Calculated properties

Compound	Space group	System	Functional	Remark	Result
interstitial H in a-InGaZnO4 at a reduced density of 5.24 g/cm³	-	-	HISS	a learned potential made the glass; not checked against measurements	width (standard deviation) of the distribution of (+1/-1) transition levels over sites (charge -1 limited to the hydride form) 0.21 eV
wurtzite GaN	P63mc	Si on Ga's site next to a vacancy of N, net spin 0 μB at charge +2 and 1 μB at charge +1	HISS	the pair isn't bound at some charges; such values missed their lab check	vertical PL energy, conduction band electron captured by the defect at q = +2 0.59 eV; E_abs for electron photoemission to the conduction band from q = +1 (vertical) 2.05 eV; vertical emission energy for radiative capture of a hole by the defect in charge state +1 2.01 eV; vertical optical ionization energy, hole to the valence band, initial charge state +2 3.47 eV
a-In-Ga-O (cation ratio In:Ga = 1:2)	-	O atom (bonded to 1 In and 2 Ga; 2.60 Å from the defect) at interstitial H (charge +1; as a hydroxyl; nearest metals Ga at 2.4 Å, Ga at 2.5 Å, In at 2.6 Å, In at 2.9 Å and In at 3.1 Å)	r2SCAN	not checked against measurements; a learned potential made the glass; without the cell's charged background, about 0.2 eV higher per unit of positive charge; with the core hole its sign may differ	O 1s XPS binding energy shift (initial-state approximation) referenced to the mean of all O sites in the defect-free film 0.12 eV; initial-state contribution to the O 1s binding energy shift, referenced to the same atom with no defect present -0.08 eV
thermally activated (plasma-free) ALD of RuAl on RuAl(100) with Al termination, exposures in the order RuH2(PF3)4, Al(CH3)2Cl, H2	-	doses: 10 Pa for 2 s then 100 Pa for 10 s then 100 Pa for 10 s, with 5 s purges	a mean-field microkinetic model on rev-vdW-DF2 (worse than guessing on published processes)	this model missed its lab check; growth from the precursor alone may be false; no growth of RuAl, with solid C favoured; that may be false, as this functional puts deposition too far uphill	net areal density of Al atoms added per cycle at 100 °C 0.00 atoms/nm²; net areal density of Ru atoms added per cycle at 100 °C 0.00 atoms/nm²
interstitial H near the interface of SiO2 on the polar faces of 4H-SiC	-	7.0 Å into the 4H-SiC from interface 2, the C face, (000-1), of 4H-SiC against SiO2, bonded to 1 C + 1 Si at charge +1, bonded to 4 Si at charge -1	TASK	one site in one model; shallow levels aren't counted	favored charge state with the Fermi energy at the 4H-SiC VBM 1 e; stable defect charge in the n-type limit (E_F = E_CBM) of 4H-SiC -1 e
hexagonal wurtzite Al0.67Sc0.33N with compensating cation and N vacancies at sublattice site fractions of 2.08% and 2.08% respectively	-	stress-free, one quasi-random Al31Sc16N47 cell	HSE06	this method missed its lab check	calculated band gap (counting any defect levels) 2.51 eV
W native oxide, modeled as a-WO3 with 4.1 OH/nm²	-	reaction HfCpCl3 → Hf(C5H5)Cl2* + Cl* (HfCpCl3 = trichloro(cyclopentadienyl)hafnium), 1.46 nm² cell	r²SCAN+rVV10	this method missed its lab check on barriers; one patch of a glass that a learned potential made	ΔE‡ (from the adsorbed state) 1.23 eV; apparent activation energy relative to the separated reactants 0.01 eV
α-quartz silica	-	Y replacing Si, charge +1, spin 1, about C1 symmetry	r²SCAN on HSE06 geometries	a lower, rearranged state exists	combined contribution of all oxygen atoms to the net spin magnetisation 2.02 electrons; combined contribution of all silicon atoms to the net spin magnetisation -0.01 electrons; combined contribution of all yttrium atoms to the net spin magnetisation -0.01 electrons